First-principles data

compound & symmetry & functional & result \\
\hline
MoSnTi$_{2}$ & P4/mmm, No. 123 & DFT (r2SCAN) & Ti 3d PDOS per atom integrated over occupied states 2.9; normalized first moment of the occupied Ti 3d projected density of states about E$_{F}$ -1.81 eV; Mo 4d PDOS per atom integrated over occupied states 5.5; normalized first moment of the occupied Mo 4d projected density of states about E$_{F}$ -1.99 eV; Sn 5s PDOS per atom integrated over occupied states 1.3; normalized first moment of the occupied Sn 5s projected density of states about E$_{F}$ -8.42 eV \\
Pt$_{3}$Rh$_{3}$Zr$_{2}$ & Pmmm, No. 47 & DFT (r2SCAN) & G 122 GPa; Young's modulus 314 GPa; Poisson's coefficient ν 0.28; theoretical density 14.3 g cm⁻³; incompressibility K 238 GPa; universal elastic anisotropy (A$_{U}$) 0.23 \\